At the PBEsol ΔSCF on r2SCAN geometries level, a Hf atom (bonded to 5 O at 2.03 to 2.49 Å and 1 W at 3.23 Å; 2.7 Å into the monoclinic HfO2(010) from the electrode's outer plane) in a stack of monoclinic HfO2(010) between W(110) electrodes (remark: atoms' shifts narrowly missed their lab check; one small model of the interface; a final state screened by an electron from the metal, up to 1 eV under the poorly screened one; the oxide's binding energies are probably too high) shows a Fermi-referenced Hf 4f binding energy of the solid minus the vacuum-referenced value for HfF₄ gas of -9.09 eV.
At the PBE0-D3(BJ) level, gaseous SiEtCl3 shows a dipole moment μ of 2.15 D, a HOMO eigenvalue of -8.97 eV, a computed HOMO-LUMO energy gap of 8.58 eV, a ZPE of 187.7 kJ/mol, an absolute entropy at 298 K (standard state) of 386 J/(mol K) and a harmonic wavenumber of the most intense infrared absorption of 602 cm^-1.
At the optB88-vdW//rev-vdW-DF2 level, the reaction AlH3Cl* → AlH3* + Cl* on Al/Rh-terminated RhAl(110) (remark: the same calculation in rev-vdW-DF2 missed its lab check) shows an activation energy from the adsorbed reactant of 0.60 eV.
At the HSE06 on r2SCAN+rVV10 geometries level, Ge-doped antipolar orthorhombic Pbca Hf₀.₅Zr₀.₅O₂ with 3.12% of the cation sites occupied by Ge (stress-free, one quasi-random Zr16Hf15GeO64 cell) (remark: not checked against measurements) shows a total energy difference with respect to the polar Pca2_1 polymorph of 6.2 meV per formula unit.
At the r2SCAN level, the point defect Na_Mo in cubic Mo [Im3̄m, cubic] shows a Na Bader charge of 0.71 e, an atomic magnetic moment of sodium of 0.0 μB, a relaxation volume ΔV_rel of 1.2 Å³ and a d_min(Na-Mo) of 2.78 Å.
According to ωB97M-V//ωB97X-D3(BJ), the gas-phase dissociative electron attachment e⁻ + HNiPr2 → (CH3)2CHNHC(CH3)2⁻ + H (parent molecule: diisopropylamine) (remark: not checked against measurements) has a 0 K thermochemical limit for the reaction of 3.94 eV.
At the r2SCAN+rVV10 level, a free-standing (001) slab of monoclinic (P21/c) Hf₀.₅Zr₀.₅O₂ with 6 cation layers (Hf and Zr in alternate planes, at +1.5% biaxial strain, bare) (remark: not checked against measurements) shows a bulk stress σxx at the same strain (x along the 5.18 Å in-plane cell edge, tension positive) of 5.83 GPa, a σyy of the identically strained bulk (in-plane y ⊥ 5.18 Å lattice vector, tensile > 0) of 6.82 GPa, a magnitude of the in-plane shear component of the bulk stress tensor at the same strain (x along the 5.18 Å cell vector) of 0.00 GPa, an in-plane surface stress τ in the direction of the 5.18 Å cell vector (positive in tension) of 2.31 N/m, a surface stress component perpendicular to the 5.18 Å axis (positive in tension) of 2.64 N/m and a shear surface stress along the 5.18 Å cell edge (absolute value) of 5.47 N/m.
According to ωB97X-D3(BJ), gaseous SnO(OH)⁺ (singlet, rearranged, cation of: hydroxooxotin) has a ZPVE of 0.461 eV.
At the B3LYP-D4/C-PCM level, the second transition state in the aqueous cleavage of the Si-O bond of Si(CH2Cl)(OH)2-OSiH3 (a cluster model of a low-k film or a silane's monolayer) by HF2⁻ (3 further explicit waters, etchant at 1 mol/L, associative path; at this point: Si-O breaks and H transfer) shows a Si–O_LG distance (LG: leaving group) of 2.196 Å and an abs(ν_imag) of 99 cm^-1.
At the harmonic transition-state theory on r2SCAN+rVV10//rev-vdW-DF2 level, the reaction cyclo[CH(CH2CH3)CH2CH2CH2CH2CH2]* → cyclo[C(CH2CH3)CH2CH2CH2CH2CH2]* + H* on Ru(0001) (remark: the same calculation in rev-vdW-DF2 missed its lab check on barriers) shows a log10 of the rate constant of the forward reaction in s⁻¹ at 200 °C of 4.6, a log10 of the rate constant of the forward reaction in s⁻¹ at 300 °C of 6.1, a log10 of the rate constant of the forward reaction in s⁻¹ at 400 °C of 7.2, a log10 of the backward rate constant in site⁻¹ s⁻¹ at 300 °C and unit coverages of 5.3 and a log10 γ at 300 °C, γ = reaction probability per gas-surface collision of -0.4.
At the r2SCAN+rVV10 level, a gain peak (mostly the antisymmetric C-H stretch of CH3 bonded to N) in the infrared difference spectrum (after less before, reacting groups only, field normal to the surface, 20 cm-1 line width) of the step Si-H* + Hf(NEtMe)4 → Si-Hf(NEtMe)3* + HNEtMe on H–Si(100)(2×1) with one Si–H bond per dimer atom (1.2 nm² cell) (remark: not checked against measurements; this method's intensities are noisy on Si and Ge, and weak ones by twofold or more; the product may have lower forms) shows an IR intensity gain per cell, expressed as a single line of equal peak height of 43 km/mol.
According to HSE06-D3//r2SCAN+rVV10, SiHMe3 adsorbed on bare anatase TiO2(101) (coverage 0.86 per nm², intact) (remark: not checked against measurements) has an adsorption energy, defined as E(adsorbate/surface) − E(surface) − E(free adsorbate) of -0.87 eV.
According to rev-vdW-DF2, CH₃C(N)NH₂* on Al/Co-terminated CoAl(110) has a nearest surface Co distance from adsorbate C of 2.04 Å, a nearest surface Al distance from adsorbate N of 1.88 Å, a nearest surface Co distance from adsorbate N of 1.91 Å, a d_max(C-H) within the adsorbate of 1.11 Å, a C-C bond length of the adsorbed species of 1.51 Å and a d_max(C-N) within the adsorbate of 1.48 Å.
At the PBE0-D3(BJ)//ωB97X-D3(BJ) level, the gas-phase silylation HfF4 + Si2H6 → Hf(SiH3)F3 + SiH3F (remark: not checked against measurements) shows an enthalpy of reaction at 298 K of 97.1 kJ/mol.
According to RPBE ΔSCF on r2SCAN+rVV10 geometries, a surface Ti atom (bonded to 5 N, and to Cl of the adsorbate; 0.1 Å below the adsorbate-free surface's top heavy atom; one of 2 alike) beside intact adsorbed SiH2Cl2 on clean TiN(100) slab (coverage 0.86 per nm²) (remark: its lab check passed, but had no case like this; its calibration, in a metal, may not carry over; at best metastable, as a reacted form is lower) has an EB(Ti 2p3/2) (EF = 0, calibrated to one experimental line) of 454.74 eV.
According to HSE06, F on O's site next to a vacancy of Si in Si2N2O [Cmc21] (charge -2, spin 1/2, about C1 symmetry, nucleus: N with 2 Si at 1.62 to 1.63 Å, 3.0 Å from the atom with the most spin) has a Np↑ − Np↓ in the atom's PAW sphere of 0.044 electrons.
According to DD-r2SCAN, the point defect Cu_Ga in GaN (in its lowest form at each charge) (remark: not checked against measurements) has a (0/+1) thermodynamic transition level above the valence band edge of 0.56 eV, a linear pressure coefficient of ε(+1/0) − E_VBM of -3 meV/GPa and a shift per unit pressure of the (+1/0) trap depth measured from the conduction band edge, EC − ET of 40 meV/GPa.
According to r2SCAN, polar orthorhombic (Pca21) ZrO2 with Al on 6.25% of the cation sites and F on 3.12% of the anion sites (stress-free, one quasi-random Zr30Al2O62F2 cell, uniform polarization reversal with the polar and spacer layers swapping roles) (remark: the same calculation in r2SCAN+rVV10 missed its lab check; real films switch at far lower fields) has an intrinsic coercive field from max. dE/dP along the path, forward switching of 7.2 MV/cm and an ideal coercive field from the steepest point of the switching energy profile, backward of 3.6 MV/cm.
According to ωB97M-V/SMD//B3LYP-D4 with 12 explicit outer waters, the aqueous [Mn(SO₄)(H₂O)₅] complex (octahedral, sextet, ligand bound by 1 sulfuryl O; ligand, in any protonation state: sulfate) has a total IAO charge on the outer water molecules of 0.17 e.
At the ωB97M-V//ωB97X-D3(BJ) level, gas-phase elimination of an atomic chlorine anion from ZrF₃Cl⁻ to leave ZrF₃ (remark: not checked against measurements) shows a fragmentation energy at 0 K of 2.37 eV.
At the ωB97M-V/SMD//B3LYP-D4 with no outer waters level, [Hf(OH)₃(H₂O)₄]⁺ in aqueous solution (pentagonal bipyramidal, singlet) shows a lowest Hf–OH WBI of 0.79, a highest WBI among the Hf–OH bonds of 0.80, a minimum hafnium–water Wiberg bond index of 0.29 and a maximum hafnium–water bond order (Wiberg) of 0.35.
At the r2SCAN level, orthorhombic LuNiGe₃ [Cmmm, orthorhombic] (axes c < a < b) shows a length of lattice vector a of 4.040 Å, a lattice constant b of 21.348 Å and a lattice constant c of 4.017 Å.
According to PBE0-D3(BJ)//ωB97X-D3(BJ), gaseous MoOCl(OtBu)⁻ (doublet, anion of: (tert-butoxo)chlorooxomolybdenum) has a ΔEel(doublet → quartet) of 0.17 eV.
At the r2SCAN+rVV10//rev-vdW-DF2 level, the reaction Ti(CH3CH(CH3)O)4* + H* → Ti(CH3CH(CH3)O)3* + CH3CH(CH3)OH* on Si-terminated C54-TiSi2(111) (remark: the same calculation in rev-vdW-DF2 missed its lab check; the saddle is only one stage's, and another may be higher; DFT didn't follow the whole path) shows an ETS − EIS, with the reactants adsorbed separately as the initial state of 1.85 eV.